DFT results

Formula & Symmetry & Case & Theory & Remark & Result \\
\hline
Rb2KAg3Sb2 & R-3m & neutral K-on-Rb antisite, 32-atom cell & r²SCAN & - & avg. 1NN radial relaxation around the defect (+ outward, − inward) -0.030 angstrom; max. displacement of host atoms 0.139 angstrom \\
Cu2HoSi2 & #139 & neutral missing Ho atom, 25-atom cell & PBEsol & - & avg. 1NN radial relaxation around the defect (+ outward, − inward) -0.005 angstrom; max. displacement of host atoms 0.052 angstrom \\
tetragonal Pd$_2$Ca$_2$Sr & P4/mbm & neutral vacancy on the palladium sublattice, 30-atom supercell & r²SCAN & - & avg. 1NN radial relaxation around the defect (+ outward, − inward) 0.073 angstrom; max. displacement of host atoms 0.178 angstrom \\
triclinic BSeS & P-1 & neutral vacancy on the selenium sublattice, 36-atom supercell & r2SCAN+D3(BJ) & - & avg. 1NN radial relaxation around the defect (+ outward, − inward) -0.342 angstrom; max. displacement of host atoms 1.167 angstrom \\
hexagonal AuNaS & P6$_3$/mmc & neutral vacancy on the gold sublattice, 24-atom supercell & r²SCAN & doubtful: the cell's symmetry or starting geometry may have kept it from a lower structure & avg. 1NN radial relaxation around the defect (+ outward, − inward) -0.031 angstrom; max. displacement of host atoms 0.193 angstrom \\
monoclinic TaCaBa$_2$O$_6$ & C2/m & neutral vacancy on the barium sublattice, 30-atom supercell & r²SCAN & - & avg. 1NN radial relaxation around the defect (+ outward, − inward) 0.145 angstrom; max. displacement of host atoms 0.392 angstrom \\
monoclinic TlNaK$_2$I$_4$ & P2/m & neutral vacancy on the potassium sublattice (site 2 of 2), 32-atom supercell & r²SCAN & - & avg. 1NN radial relaxation around the defect (+ outward, − inward) 0.135 angstrom; max. displacement of host atoms 0.184 angstrom \\
orthorhombic CoHf$_3$ & Cmcm & neutral vacancy on the hafnium sublattice (15-fold site), 24-atom supercell & r²SCAN & doubtful: a label or description may not fit the structure that was computed & avg. 1NN radial relaxation around the defect (+ outward, − inward) -0.013 angstrom \\